formula, case, method, remark, result
amorphous In-Ga-Zn oxide (In:Ga:Zn = 2:3:1), hydroxyl's H at interstitial H (charge -1; with two electrons trapped on metals), LAK on r2SCAN geometries, "such values missed their lab check, which had only other elements; a learned potential made the glass; some sites may ionize in a larger cell; some sites aren't minima in HSE06; some sites include a lasting rearrangement of the glass; most sites are probably less stable than at charge +1", "²H nuclear quadrupole coupling constant C_Q for H on O coordinated to 2 In and 1 Zn (mean absolute value, 4 sites) 0.199 MHz; average of abs(C_Q) for hydrogen-2 over the 3 sites where the O it is bound to is bonded to 3 In 0.238 MHz; ²H nuclear quadrupole coupling constant C_Q for H on O coordinated to 1 In and 1 Ga (mean absolute value, 7 sites) 0.176 MHz; ²H nuclear quadrupole coupling constant C_Q for H on O coordinated to 1 In and 1 Zn (mean absolute value, 3 sites) 0.257 MHz"
amorphous indium-gallium oxide (2:1 In:Ga), H on metal at interstitial H (charge -1), HSE06 on r2SCAN geometries, "such values missed their lab check, which had only other elements; a learned potential made the glass; some sites aren't minima in HSE06; some sites include a lasting rearrangement of the glass; most sites probably have a lower form", "site-averaged ²H NMR quadrupolar coupling magnitude C_Q (32 sites) 0.060 MHz; smallest absolute ²H quadrupole coupling constant C_Q among 32 sites 0.036 MHz; max abs(C_Q) for ²H over 32 sites 0.096 MHz; 1σ variation over 32 sites in the unsigned ²H NMR quadrupolar coupling C_Q 0.016 MHz; mean ²H abs(C_Q), 3 sites bonded to 1 Ga 0.079 MHz; mean ²H abs(C_Q), 4 sites bonded to 1 In 0.055 MHz"